First-principles data

WC gives Cu2ZnGeSe2STe [P1] a density of states within about 0.4 eV of the Fermi level of 0.130 states/eV per atom. In the lab, Y2S3 (P21/m) shows a formation enthalpy of -1180 kJ/mol (298 K). AM05 gives monoclinic yttrium sulfide (Y2S3) [No. 15] (remark: doubtful: it includes the strain energy of another functional's geometry) an energy of formation of -2.01 eV per atom.